Within HSE, the V-Mo-Ru compound V₂MoRu (Fm3̄m) (remark: without LO-TO splitting) is found to have a highest zone-center phonon of 262 cm⁻¹.
Within GGA-PBEsol, the Ta-Zr compound Ta₅Zr (Cmmm) (remark: without LO-TO splitting) is found to have a highest zone-center phonon of 180 cm⁻¹.